DFT results

DFT-r2SCAN predicts that a C dangling bond (backed by three Si) near the interface of SiO2 on the polar faces of 4H-SiC (model 3) (1.0 Å into the 4H-SiC from interface 2, the C face, (000-1), of 4H-SiC against SiO2) (remark: one site in one model; shallow levels aren't counted) has an equilibrium charge state for EF = E_VBM of 4H-SiC of 0.00 e and a thermodynamically stable charge state with the Fermi level at the 4H-SiC CBM of -1 e.